{"compound": "amorphous oxide with a metal composition of In:Ga:Zn = 5:1:6", "system": "In atom (bonded to 6 O at 2.08 to 2.24 Å), defect-free, quenched sample 3", "method": "r²SCAN", "remark": "such values missed their lab check, which had only other elements; a learned potential made the glass", "¹¹⁵In nuclear quadrupole coupling constant (C_Q) [MHz]": -87, "electric field gradient asymmetry parameter": 0.46}